DFT results

1. Al6Ca4O12Te [I-43m]: r2SCAN meta-GGA volume 16.7 Å³/atom
2. Si(111) surface with 2/3 ML H and 1/3 ML SH at a strain of −1.5%: VASP (HSE06) ionisation energy 5.09 eV, electron affinity energy 4.06 eV